Computed values

With r2SCAN meta-GGA, we obtain for a single SnSe sheet adopting the SnS crystal structure (strained by +4% along armchair and clamped along zigzag, atoms relaxed from a polar structure) (remark: not checked against measurements) a lattice constant along the armchair (AC) axis of 4.793 Å, a length of the zigzag lattice vector of 4.158 Å, a vertical distance between the topmost and bottommost atoms of 2.91 Å, a cation off-centering along the armchair direction of 0.548 Å, an in-plane electric polarisation (P_2D) of 385 pC/m and an effective charge per metal atom averaged over the polar displacement of 4.4 e.

Calculations on a single SnTe sheet adopting the SnS crystal structure (relaxed from a polar start) with DFT-LDA (remark: not checked against measurements; it has no polar well) yield a lattice constant along the armchair (AC) axis of 4.436 Å, a length of the zigzag lattice vector of 4.436 Å, a vertical distance between the topmost and bottommost atoms of 3.12 Å and a cation off-centering along the armchair direction of 0.001 Å.

Calculations on a single GeSe sheet adopting the SnS crystal structure (under -2% biaxial strain, relaxed from a polar initial structure) with DFT (PBEsol) (remark: not checked against measurements) yield a lattice constant along the armchair (AC) axis of 3.989 Å, a length of the zigzag lattice vector of 3.864 Å, a vertical distance between the topmost and bottommost atoms of 2.69 Å, a cation off-centering along the armchair direction of 0.176 Å, an in-plane electric polarisation (P_2D) of 241 pC/m and an effective charge per metal atom averaged over the polar displacement of 6.6 e.

With r2SCAN meta-GGA, we obtain for a single GeS sheet adopting the SnS crystal structure (strained by +4% along zigzag and clamped along armchair, atoms relaxed from a polar structure) (remark: not checked against measurements) a lattice constant along the armchair (AC) axis of 4.690 Å, a length of the zigzag lattice vector of 3.677 Å, a vertical distance between the topmost and bottommost atoms of 2.58 Å, a cation off-centering along the armchair direction of 0.759 Å, an in-plane electric polarisation (P_2D) of 518 pC/m and an effective charge per metal atom averaged over the polar displacement of 3.7 e.

With r2SCAN meta-GGA, we obtain for a one-monolayer-thick SnS nanosheet adopting the SnS structure type (relaxed from a polar start) (remark: not checked against measurements) a lattice constant along the armchair (AC) axis of 4.485 Å, a length of the zigzag lattice vector of 3.946 Å, a vertical distance between the topmost and bottommost atoms of 2.94 Å, a cation off-centering along the armchair direction of 0.511 Å, an in-plane electric polarisation (P_2D) of 385 pC/m and an effective charge per metal atom averaged over the polar displacement of 4.2 e.